1. ordered Cs0.5Na0.5Sn0.25Si2.75As2.5P0.5 [P1], (001) slab: DFT (r2SCAN) (remark: may be polar) surface energy 0.31 J/m2
2. Ac2C2N [I41/amd]: r²SCAN+rVV10 calculated band gap 0.00 eV